{"compound": "AgNaBeSiSe₄", "space_group": "No. 82", "system": "uniaxial [110] strain of -2.4%", "method": "r2SCAN+D3(BJ)", "mean electronic relative permittivity": 5.880, "long-wavelength refractive index (mean over directions)": 2.425}
{"compound": "BeNaAs", "space_group": "No. 194", "method": "r²SCAN", "mean electronic relative permittivity": 7.074, "long-wavelength refractive index (mean over directions)": 2.660}
{"compound": "BiLaRb₂TeS₃", "space_group": "No. 6", "method": "PBEsol", "mean electronic relative permittivity": 6.590, "long-wavelength refractive index (mean over directions)": 2.567}
{"compound": "Ge₂N₂O", "space_group": "No. 36", "method": "PBEsol", "mean electronic relative permittivity": 4.159, "long-wavelength refractive index (mean over directions)": 2.039, "expt.": "Ge2N2O (phase not stated): refractive index = 1.8 (film, GeO2 layer nitrided by long ammonia anneal)"}
{"compound": "cubic zinc peroxide", "method": "LDA", "mean electronic relative permittivity": 4.232, "long-wavelength refractive index (mean over directions)": 2.057, "birefringence (extraordinary less ordinary index)": 0.000}
{"compound": "SnLiNaO₃", "space_group": "No. 5", "method": "AM05", "mean electronic relative permittivity": 3.090, "long-wavelength refractive index (mean over directions)": 1.758}
{"compound": "Ba4SbICl4", "space_group": "Cm", "method": "r²SCAN", "remark": "doubtful: differences from other cells or methods may come from unequal k-meshes, smearings or other settings", "mean electronic relative permittivity": 3.865}
{"compound": "CaRbH₂F", "space_group": "No. 123", "method": "LDA", "mean electronic relative permittivity": 2.927, "long-wavelength refractive index (mean over directions)": 1.711, "birefringence (extraordinary less ordinary index)": -0.046}